Simulation summary

Hf0.5Zr0.5O2:Ti (3.12 cat%) in the monoclinic P21/c phase (zero pressure, one Zr16Hf15TiO64 SQS) was studied in DFT-HSE06, where its tr(ε^S)/3 (static, relative) equals 18.8, its minimum principal value of the static relative permittivity tensor at fixed strain equals 15.6, its intermediate principal static dielectric constant at constant strain equals 19.4 and its largest principal static ε_r at constant strain equals 21.5. Within DFT-r2SCAN, tetragonal (P42/nmc) ZrO2 with La on 6.25% of the cation sites, Y on 6.25% of the cation sites and compensating vacancies on 3.12% of the O sites (stress-free, one quasi-random Zr28La2Y2O62 cell) (remark: the same calculation in r2SCAN+rVV10 missed its lab check; the tetragonal cell is distorted, and is tetragonal only on average) is found to have a tr(ε^S)/3 (static, relative) of 40.8, a minimum principal value of the static relative permittivity tensor at fixed strain of 24.4, an intermediate principal static dielectric constant at constant strain of 40.4 and a largest principal static ε_r at constant strain of 57.5.